First-principles data

Ca2CrSbO6(010) in P21/c (terminated by 2 O over Ca) was studied in r2SCAN+U, where its outer atoms move out from slab middle (O) equals -0.16 Å.
Within r2SCAN, the (110) surface of Au2In in I4/mmm (ending in Au2In over Au2In) is found to have an outer atoms move out from slab middle (Au) of 0.00 Å and an outer atoms move out from slab middle (In) of 0.04 Å.
The (100) surface of Li4SeO5 in C2/c (ending in Li over O and Li) was studied in r2SCAN, where its outer atoms move out from slab middle (Li) equals -0.17 Å.
Within r2SCAN, V2CAs(10-10) in P63/mmc (terminated by As (out of V2As) over 2 V (out of V2As) and 2 C) is found to have an outer atoms move out from slab middle (As) of 0.20 Å.
The (001) facet of PN2H (phospham) in P212121 (terminated by N over H) was studied in r2SCAN, where its outer atoms move out from slab middle (N) equals 0.41 Å.
cubic Laves phase CaPt2(110) (terminated by half a layer of Pt over CaPt) was studied in r2SCAN, where its outer atoms move out from slab middle (Pt) equals -0.19 Å.
The (110) surface of MnAuSb in F-43m (ending in MnAuSb over MnAuSb) was studied in r2SCAN, where its outer atoms move out from slab middle (Mn) equals -0.57 Å, its outer atoms move out from slab middle (Au) equals -0.10 Å and its outer atoms move out from slab middle (Sb) equals 0.30 Å.
Within r2SCAN, CrSn2(010) in Fddd (terminated by Sn over Cr2Sn2) is found to have an outer atoms move out from slab middle (Sn) of -0.04 Å.
Within r2SCAN, NiAs-type IrSn(0001) (terminated by half a layer of Ir over Sn) is found to have an outer atoms move out from slab middle (Ir) of -0.24 Å.
Within r2SCAN+rVV10, ThBi2(101) in P4/nmm (terminated by Bi over Bi and Th) is found to have an outer atoms move out from slab middle (Bi) of -0.11 Å.
Ti4SiC2(130) in Cmcm (terminated by Si over Ti) was studied in r2SCAN, where its outer atoms move out from slab middle (Si) equals 0.18 Å.
Within r2SCAN, the (001) facet of SrSc2O4 (strontium scandate) in Pnma (terminated by O over SrO) is found to have an outer atoms move out from slab middle (O) of -0.17 Å.
Within r2SCAN, the (101) surface of CuFeS2 in I-42d (ending in half a plane of S over Fe, S and Cu) is found to have an outer atoms move out from slab middle (S) of 0.15 Å.
Within r2SCAN, Ta3AlC(130) in Cmcm (terminated by Al over 3 Ta) is found to have an outer atoms move out from slab middle (Al) of 0.25 Å.
Within r2SCAN, SrSc3(BO3)4(01-12) in R32 (terminated by half a layer of O over ScB, half a layer of O and O) is found to have an outer atoms move out from slab middle (O) of -0.13 Å.
The (01-1) surface of NaMo6Cl13 in P-1 (ending in Na (out of NaCl) over Cl (out of NaCl) and Cl) was studied in r2SCAN+U+rVV10, where its outer atoms move out from slab middle (Na) equals -0.91 Å.
Within r2SCAN+U, Sr2AlMoO6(101) in I4/mmm (terminated by half a layer of Al over SrO3) is found to have an outer atoms move out from slab middle (Al) of -0.29 Å.
Within r2SCAN+U, SrMn(SeO4)2(10-14) in R-3 (terminated by O over O and O) is found to have an outer atoms move out from slab middle (O) of 0.14 Å.
As2S3O12(10-2) in P21/c (terminated by O over half a layer of O and O) was studied in r2SCAN+rVV10, where its outer atoms move out from slab middle (O) equals -0.28 Å.
NaTi5Se8(010) in C2/m (terminated by NaTi5Se8 over NaTi5Se8) was studied in r2SCAN, where its outer atoms move out from slab middle (Na) equals -0.35 Å.
chalcostibite copper antimony disulfide(102) (terminated by S over 2 Cu) was studied in r2SCAN+rVV10, where its outer atoms move out from slab middle (S) equals 0.05 Å.
Within r2SCAN, the (11-22) surface of BaPtTaO6 in P312 (ending in half a plane of O over O, half a plane of O and BaPtTa) is found to have an outer atoms move out from slab middle (O) of -0.10 Å.
Within r2SCAN, the (11-20) facet of AgInS2 (AIS) in R-3m (terminated by AgInS2 over AgInS2) is found to have an outer atoms move out from slab middle (Ag) of -1.42 Å and an outer atoms move out from slab middle (In) of -0.21 Å.
The (0001) surface of Ag6PtF12 in R-3 (ending in 3 F over 3 F and 3 Ag) was studied in r2SCAN, where its outer atoms move out from slab middle (F) equals -0.10 Å.
The (001) facet of Ca2O(SO4) in C2/m (terminated by O over OS) was studied in r2SCAN, where its outer atoms move out from slab middle (O) equals -0.34 Å.
Within r2SCAN, Zr10Ga6N(10-11) in P-31m (terminated by Zr over ZrGa) is found to have an outer atoms move out from slab middle (Zr) of -0.33 Å.
Within r2SCAN, the (110) surface of Ba2RhN2 in I4/mmm (ending in Ba2RhN2 over Ba2RhN2) is found to have an outer atoms move out from slab middle (Ba) of -0.11 Å, an outer atoms move out from slab middle (N) of -0.20 Å and an outer atoms move out from slab middle (Rh) of 0.12 Å.
Within r2SCAN+rVV10, Ba3ScTe5(10-10) in P63/mcm (terminated by Ba over Te) is found to have an outer atoms move out from slab middle (Ba) of -0.22 Å.
Within r2SCAN, YTiAs(001) in P4/nmm (terminated by Y over As) is found to have an outer atoms move out from slab middle (Y) of -0.13 Å.
Er2Mg2Ru(101) in I4/mmm (terminated by half a layer of Ru over Mg) was studied in r2SCAN, where its outer atoms move out from slab middle (Ru) equals -0.49 Å.
Within r2SCAN+rVV10, Ag3SnSe2S2(001) in C2 (terminated by half a layer of Ag over Se) is found to have an outer atoms move out from slab middle (Ag) of -1.11 Å.
Within r2SCAN, Ca2HfS4(110) in Cmmm (terminated by half a layer of Ca over S) is found to have an outer atoms move out from slab middle (Ca) of -0.40 Å.